First-principles data

Formula & System & Theory & Remark & Result \\
\hline
bare Si(100), with buckled dimers (p(2×2)) & Si2H6 adsorbed, 1.18 nm² cell, gas at 10 Pa & transition-state theory on optB88-vdW//r²SCAN+rVV10 & not checked against measurements & log₁₀ of the equilibrium fractional surface coverage of the undissociated molecule at 250 °C, reactions excluded -5.7 \\
OH-covered Cu$_2$O(100) (5.6 bridging OH per nm²), a model for native Cu oxide & (1-ethyl-1,4-cyclohexadiene)(ethylbenzene)ruthenium adsorbed, 10 Pa gas pressure, 1.43 nm² cell & transition-state theory on HSE06-D3(BJ)//r²SCAN+rVV10 & not checked against measurements; crowded by its periodic images & log₁₀ of the equilibrium fractional surface coverage of the undissociated molecule at 250 °C, reactions excluded -2.6 \\
amorphous Si3N4 with 4.3 F and 4.3 NH per nm² & butanethiol adsorbed, 1.16 nm² cell, gas at 10 Pa & transition-state theory on optB88-vdW//r²SCAN+rVV10 & not checked against measurements; one patch of a glass that a learned potential made; the slab has a lower form & log₁₀ of the equilibrium fractional surface coverage of the undissociated molecule at 250 °C, reactions excluded -5.4 \\
methylated amorphous SiO2 (a model of SiOCH), with 2.8 Si-CH3 and 1.4 OH per nm² & bis(2,4-dimethylpentadienyl)ruthenium adsorbed, 1.45 nm² cell, gas at 10 Pa & transition-state theory on ωB97M-V//r²SCAN+rVV10 & not checked against measurements; one patch of a glass that a learned potential made; the slab may have a lower form & log₁₀ of the equilibrium fractional surface coverage of the undissociated molecule at 250 °C, reactions excluded -4.8 \\
amorphous Ta$_2$O$_5$ surface bearing 4.7 OH groups per nm² & tricarbonyl(trimethylenemethane)ruthenium adsorbed on a full inhibitor layer of trimethoxy(propyl)silane (bound by Si(nPr)(OMe)3 + H* → SiC5H13O2* + CH4O; 1.6 per nm²), less one molecule per cell,, 10 Pa gas pressure, 1.27 nm² cell & transition-state theory on rev-vdW-DF2//r²SCAN+rVV10 & not checked against measurements; one patch of a glass that a learned potential made; the slab has a lower form; with estimated vibrations & log₁₀ of the equilibrium fractional surface coverage of the undissociated molecule at 250 °C, reactions excluded -8.9 \\
(3 NH$_2$ + 1 NH$_3$) per 4 top Al atoms on AlN(0001) & acetic acid adsorbed, 10 Pa gas pressure, 1.00 nm² cell & transition-state theory on ωB97M-V//r²SCAN+rVV10 & not checked against measurements; the polar slab has an unscreened field & log₁₀ of the equilibrium fractional surface coverage of the undissociated molecule at 250 °C, reactions excluded -7.3 \\
pristine Mo(110) & tetrakis(dimethylamido)molybdenum adsorbed, 10 Pa gas pressure, 1.12 nm² cell & transition-state theory on rev-vdW-DF2//r²SCAN+rVV10 & this method missed its lab check on desorption; the adsorbed molecule has a nearly broken bond & log₁₀ of the equilibrium fractional surface coverage of the undissociated molecule at 250 °C, reactions excluded 0.0 \\
amorphous Al2O3 with 7.2 F per nm² & HfCl4 adsorbed, 1.11 nm² cell, gas at 10 Pa & transition-state theory on HSE06-D3(BJ)//r²SCAN+rVV10 & not checked against measurements; includes a rearrangement of the surface; one patch of a glass that a learned potential made; the slab has a lower form & log₁₀ of the equilibrium fractional surface coverage of the undissociated molecule at 250 °C, reactions excluded 0.0 \\
pristine Ru(0001) & tetrakis(tert-butoxo)hafnium adsorbed on a full inhibitor layer of acetylacetone (enol) (bound by Hacac → C5H7O2* + ½ H2; 2.5 per nm²), 10 Pa gas pressure, 1.57 nm² cell & transition-state theory on r²SCAN+rVV10 & not checked against measurements; with estimated vibrations & log₁₀ of the equilibrium fractional surface coverage of the undissociated molecule at 250 °C, reactions excluded -6.3 \\
amorphous HfO$_2$ surface bearing 6.7 OH groups per nm² & tetrakis(ethylmethylamido)hafnium adsorbed on a full inhibitor layer of butylphosphonic acid (bound by BuPO3H2 + OH* → PC4H10O3* + H2O; 3.3 per nm²), less one molecule per cell,, 10 Pa gas pressure, 1.19 nm² cell & transition-state theory on ωB97M-V//r²SCAN+rVV10 & not checked against measurements; one patch of a glass that a learned potential made; with estimated vibrations & log₁₀ of the equilibrium fractional surface coverage of the undissociated molecule at 250 °C, reactions excluded -2.7 \\
pristine W(110) & dimethylbis(methylcyclopentadienyl)hafnium adsorbed, 10 Pa gas pressure, 1.13 nm² cell & transition-state theory on rev-vdW-DF2//r²SCAN+rVV10 & this method missed its lab check on desorption; crowded by its periodic images; the adsorbed molecule has a nearly broken bond & log₁₀ of the equilibrium fractional surface coverage of the undissociated molecule at 250 °C, reactions excluded 0.0 \\
bare Cu(111) & TaCl5 adsorbed on a full inhibitor layer of butanethiol (bound by BuSH → C4H9S* + ½ H2; 6.1 per nm²), less one molecule per cell,, 1.48 nm² cell, gas at 10 Pa & transition-state theory on optB88-vdW//r²SCAN+rVV10 & not checked against measurements; with estimated vibrations & log₁₀ of the equilibrium fractional surface coverage of the undissociated molecule at 400 °C, reactions excluded -6.9 \\
bare C54 TiSi$_2$(001) surface & MoCl5 adsorbed on a full inhibitor layer of butylphosphonic acid (bound by BuPO3H2 → PC4H10O3* + H*; 3.8 per nm²), 10 Pa gas pressure, 1.57 nm² cell & transition-state theory on r²SCAN+rVV10 & not checked against measurements; each molecule is taken to wait as the bound ion; the adsorbed precursor is ionized, so this holds only at about one per cell; the slab has a lower form; with estimated vibrations & log₁₀ of the equilibrium fractional surface coverage of the undissociated molecule at 400 °C, reactions excluded 0.0 \\
hydroxylated monoclinic ZrO2(-111), with 4.5 bridging OH per nm² & tetrakis(dimethylamido)hafnium adsorbed on a full inhibitor layer of ethanol (bound by EtOH + OH* → C2H5O* + H2O; 4.5 per nm²), less one molecule per cell,, 1.33 nm² cell, gas at 10 Pa & transition-state theory on r²SCAN+rVV10 & not checked against measurements; with estimated vibrations & log₁₀ of the equilibrium fractional surface coverage of the undissociated molecule at 250 °C, reactions excluded -7.8 \\
bare TiN(100) & bis(ethylcyclopentadienyl)ruthenium adsorbed, 1.16 nm² cell, gas at 10 Pa & transition-state theory on r²SCAN+rVV10 & not checked against measurements; its electronic state is in doubt & log₁₀ of the equilibrium fractional surface coverage of the undissociated molecule at 250 °C, reactions excluded -4.1 \\
Si$_{0.5}$Ge$_{0.5}$(100)-2×1 surface with one hydrogen atom bonded to each end of every dimer & methylsilane adsorbed, 10 Pa gas pressure, 1.22 nm² cell & transition-state theory on HSE06-D3(BJ)//r²SCAN+rVV10 & not checked against measurements; one random arrangement of the alloy & log₁₀ of the equilibrium fractional surface coverage of the undissociated molecule at 250 °C, reactions excluded -7.8 \\
wurtzite CoO(0001) with 5.7 bridging OH per nm² (a model of native cobalt oxide) & HfCl4 adsorbed on a full inhibitor layer of butanethiol (bound by BuSH + OH* → C4H9S* + H2O; 5.7 per nm²), 10 Pa gas pressure, 1.40 nm² cell & transition-state theory on rev-vdW-DF2//r²SCAN+rVV10 & not checked against measurements; this method nearly closes the oxide's gap; with estimated vibrations & log₁₀ of the equilibrium fractional surface coverage of the undissociated molecule at 250 °C, reactions excluded -10.8 \\
disordered RuO2 layer on Ru(0001), with 3.8 OH per nm² (a model of ruthenium's native oxide) & HfCl4 adsorbed on a full inhibitor layer of aniline (bound by aniline + OH* → C6H6N* + H2O; 3.8 per nm²), less one molecule per cell,, 1.57 nm² cell, gas at 10 Pa & transition-state theory on r²SCAN+rVV10 & not checked against measurements; its electronic state is in doubt; one patch of a glass that a learned potential made; with estimated vibrations & log₁₀ of the equilibrium fractional surface coverage of the undissociated molecule at 250 °C, reactions excluded -0.4 \\
amorphous MoO$_3$ with 4.1 × 10¹⁴ OH/cm² (model of Mo native oxide) & tricarbonyl(cycloheptatriene)molybdenum adsorbed, 10 Pa gas pressure, 1.46 nm² cell & transition-state theory on r²SCAN+rVV10 & not checked against measurements; an electron probably moves on adsorption; one patch of a glass that a learned potential made & log₁₀ of the equilibrium fractional surface coverage of the undissociated molecule at 250 °C, reactions excluded -4.0 \\